PBEsol on r2SCAN geometries run on hexagonal TiB₂ in #191, Ruᵢ diffusion (remark: not checked against measurements; may not be converged with the cell's size) finished: solution energy at the highest saddle (against bulk Ru) = 11.19 eV
scalar-relativistic Hartree-Fock run on isolated N⁰–La⁰ atom pair, spin treatment: unrestricted, state: lowest found (remark: unlike r2SCAN's) finished: net number of unpaired spins (0.8 Å apart) = 0.00
r²SCAN run on non-crystalline In–Ga–Zn oxide with [In]:[Ga]:[Zn] = 3:1:2, In atom (bonded to 6 O; 3.94 Å from the defect) at interstitial H (charge -1; as a hydroxyl; nearest metals Zn at 2.3 Å, Ga at 2.4 Å, Zn at 2.7 Å, In at 2.8 Å and Ga at 2.8 Å) (remark: not checked against measurements; a learned potential made the glass; it may ionize in a larger cell; metals trap two of the electrons, and in HSE06 such forms are almost never as stable as charge +1; includes a lasting rearrangement of the glass; without the cell's charged background, about 0.2 eV higher per unit of positive charge; with the core hole its sign may differ) finished: initial-state In 1s binding-energy shift (relative to its element's mean in the defect-free film) = 0.87 eV, initial-state In 1s binding-energy shift (relative to the same atom without the defect) = 0.00 eV
r2SCAN molecular dynamics run on fluorinated monoclinic HfO2(001), with 7.6 bridging F per nm², recoil ejection of O from the surface, oxygen at a depth of 1.71 Å from the slab's highest atom, attached through 3 O–Hf bonds, recoiling perpendicularly outward, 0 K, 1.06 nm² cell (remark: not checked against measurements) finished: outward kinetic energy left to the O once it has escaped (estimated after a recoil of 12.16 eV) = 0.40 eV, outward kinetic energy left to the O once it has escaped (estimated after a recoil of 14.27 eV) = 2.92 eV
optB88-vdW//rev-vdW-DF2 run on Mo(NH₂)I₄_ads + H_ads → Mo(NH₂)I₃_ads + HI_ads on Mo₂N(001) (β phase, Mo/N-terminated) (remark: this method puts whole depositions too far uphill; the program warned about an electronic state; close to its periodic image, so may depend on the cell's size) finished: reaction energy (each species adsorbed separately) = 0.97 eV
r2SCAN+rVV10 run on polar orthorhombic Hf₀.₅Zr₀.₅O₂ (space group 29) with cation-site Mg at 3.12% and compensating O vacancies on 1.56% of the O sublattice, (001) film, -2% biaxial strain, Zr₁₆Hf₁₅MgO₆₃ SQS cell, single domain, axis 1 = long axis, axis 3 ∥ P (fluorite reference) finished: clamped-ion elastic constant C33 = 451 GPa
r²SCAN run on monoclinic Al₇ScN₈ in #8, As on the Sc site, ordered phase of the alloy finished: distance from the As atom to its nearest neighbour, N (charge +2) = 1.81 Å, displacement of the As atom from the lattice site (charge +2) = 0.05 Å, distance from the As atom to its nearest neighbour, N (charge 0) = 1.91 Å, displacement of the As atom from the lattice site (charge 0) = 0.03 Å, distance from the As atom to its nearest neighbour, N (charge -2) = 1.98 Å, displacement of the As atom from the lattice site (charge -2) = 0.57 Å
ωB97M-V without VV10//ωB97X-D3(BJ) run on gaseous MoO2(NH2), name: amidodioxomolybdenum (remark: not checked against measurements) finished: mean static electronic polarizability = 8.15 Å³